Calculated properties

With r²SCAN, we obtain for BaSrAuSb in F-43m a calculated band gap of 0.9 eV. Calculations on BaBiFSr in P4/nmm with r²SCAN yield an atomic volume of 33 A^3/atom.